First-principles data

When a (110)-oriented ordered CuIn0.5Al1.5 surface (Fmm2, No. 42) (thickness t = 4.4 Å) is calculated with PET-OMat-S (machine-learned potential), the γ_surf is 0.85 J/m2.
When ordered ZnSe0.5S0.5 (P3m1, No. 156) is calculated with GGA-PBEsol, the calculated lowest direct band-gap energy E_dir is 1.437 eV.
We ran GGA-PBEsol on a phosphorus-on-oxygen substitution (next to 1 W) in ordered W0.5Mo0.5O3 (P4cc, No. 103) (site fraction 1/24) and found that its ΔE_sub is 5.66 eV.
We ran BLYP on a (11-20)-oriented hcp Ag surface (thickness t = 4.3 Å) (remark: doubtful) and found that its density of electronic states g(E) within roughly 0.2 eV on either side of the Fermi level is 0.224 states/eV per atom.
We ran BLYP on a two-dimensional (2D) nanosheet of BN and found that its conduction band minimum below the vacuum level is 1.49 eV.
We ran r²SCAN on a neutral antimony-on-gallium antisite in zinc-blende GaSb (Sb-rich case, periodic cell with 32 atoms) (remark: doubtful) and found that its E_form is 1.60 eV.
We ran GGA-PBE on the (10-10) surface of TiSiC2 (P63mc) (8.4 Å film) and found that its calculated lowest direct band-gap energy E_dir is 0.668 eV.
We ran PBE+D4 on Mg3STe2 (P3m1, No. 156) (remark: doubtful: it includes the strain energy of another functional's geometry) and found that its ΔH_f is -0.99 eV per atom.
When a (100)-oriented Li2MgZrO4 surface (I-4m2, No. 119) (thickness t = 8.4 Å) is calculated with HSE, the calculated band gap is 5.19 eV.
When a (11-20)-oriented AuAg surface (P-6m2, No. 187) (thickness t = 10.1 Å) is calculated with GGA-PBE (remark: doubtful: it includes the strain energy of another functional's geometry), the γ_surf is 0.94 J/m2.
We ran MS2 on ZrMoN2 (P-6, No. 174) (remark: doubtful) and found that its density of electronic states g(E) within roughly 0.4 eV on either side of the Fermi level is 0.243 states/eV per atom.
When a (100)-oriented Nb2VN3 surface (Pmn21, No. 31) (thickness t = 5.8 Å) is calculated with RPBE, the WF is 3.79 eV.